First-principles data

[r²SCAN+rVV10] amorphous Al2O3 with 7.2 OH per 100 Å² of surface, reaction O-[C4H12NSi]* + HfCl4 → O-HfCl3* + [C4H12NSi]Cl at a full inhibitor layer of bis(dimethylamino)dimethylsilane (bound by SiMe2(NMe2)2 + H* → SiC4H12N* + C2H7N; 1.8 per nm²), in-plane cell area 1.11 nm² (remark: an unconfirmed saddle; one patch of a glass that a learned potential made; the slab has a lower form): Bader charge of the reacting O atom at the transition state = -1.62 e, Bader charge of the reacting Si atom at the transition state = 2.99 e, Bader charge of the reacting Hf atom at the transition state = 2.58 e, Bader charge of the reacting Cl atom at the transition state = -0.75 e
[r²SCAN+rVV10] amorphous SiO2 with 4.1 OH per nm², reaction O-[C3H9Si]* + SiH(NMe2)3 → O-SiH(NMe2)2* + [C3H9Si]NMe2 (SiH(NMe2)3 = tris(dimethylamino)silane) at a full inhibitor layer of (dimethylamino)trimethylsilane (bound by SiMe3(NMe2) + H* → SiC3H9* + C2H7N; 2.8 per nm²), less one molecule per cell,, 1.45 nm² cell (remark: one patch of a glass that a learned potential made; the slab has a lower form): Bader charge of the reacting O atom at the transition state = -1.61 e, Bader charge of the reacting N atom at the transition state = -1.56 e
[r²SCAN+rVV10] hydroxylated monoclinic ZrO2(-111), with 4.5 bridging OH per nm², reaction O-H* + MoO2Cl2 → O-MoO2Cl* + HCl at a full inhibitor layer of acetylacetone (enol) (bound by Hacac + OH* → C5H7O2* + H2O; 3.0 per nm²), 1.33 nm² cell: Bader charge of the reacting O atom at the transition state = -1.20 e, Bader charge of the reacting H atom at the transition state = 0.45 e, Bader charge of the reacting Mo atom at the transition state = 2.60 e, Bader charge of the reacting Cl atom at the transition state = -0.49 e
[r²SCAN+rVV10] amorphous HfO2 with an unpassivated surface, etch step Cl2(g) → Cl (on 1 Hf and 1 O) + Cl (on 1 Hf) (Cl2 breaking its Cl-Cl bond), 1.19 nm² slab cell (remark: one patch of a glass that a learned potential made): Bader charge of the reacting O atom at the transition state = -1.35 e, Bader charge of the reacting Hf atom at the transition state = 2.67 e
[r²SCAN+rVV10] amorphous Ta2O5 with 4.7 OH per nm², reaction O-[C4H12NSi]* + HfCl4 → O-HfCl3* + [C4H12NSi]Cl at a full inhibitor layer of bis(dimethylamino)dimethylsilane (bound by SiMe2(NMe2)2 + H* → SiC4H12N* + C2H7N; 3.1 per nm²), less one molecule per cell,, 1.27 nm² cell (remark: one patch of a glass that a learned potential made; the slab has a lower form): Bader charge of the reacting O atom at the transition state = -1.32 e, Bader charge of the reacting Si atom at the transition state = 2.89 e, Bader charge of the reacting Hf atom at the transition state = 2.52 e, Bader charge of the reacting Cl atom at the transition state = -0.67 e
[r²SCAN+rVV10] hydroxylated wurtzite ZnO(10-10), with 3.0 terminal OH, 3.0 bridging OH and 3.0 H2O per nm², reaction O-H* + TiCl4 → O-TiCl3* + HCl (first ligand exchange), in-plane supercell area 1.34 nm² (remark: other bonds change too): Bader charge of the reacting O atom at the transition state = -1.15 e, Bader charge of the reacting H atom at the transition state = 0.43 e, Bader charge of the reacting Ti atom at the transition state = 2.17 e, Bader charge of the reacting Cl atom at the transition state = -0.50 e